Calculated properties

Task: estimate the PBEsol result for the band of the O-H stretch of weakly hydrogen-bonded OH bonded to Si (2 modes per cell) at the reacting site after the step O-H* + SiMe3(NMe2) → O-SiMe3* + HNMe2 on SiO$_{2}$(101) (α-cristobalite, 4.9 single silanols/nm²) (simulation cell of 1.6 nm²) (remark: not checked against measurements; the product may have lower forms).
Answer: absolute IR intensity A per cell (E-field perpendicular to the surface) 100 km/mol